DFT results

TASK on r2SCAN geometries run on CdTe (F-43m) with In on 6.25% of the Cd sites (9.0×10²⁰ cm⁻³), periodic array of neutral dopants, at the undoped r2SCAN+rVV10 lattice, no spin-orbit coupling (remark: not checked against measurements; its carriers are neither clearly free nor bound) finished: mean energy of the minority-spin In s level in the conduction band (above the valence band edge) = 2.42 eV, bottom of the minority-spin In s level in the conduction band (above the valence band edge) = 2.27 eV, top of the minority-spin In s level in the conduction band (above the valence band edge) = 2.47 eV, filling of the minority-spin In s level in the conduction band = 0.0 %, share on In of the minority-spin In s level in the conduction band = 34 %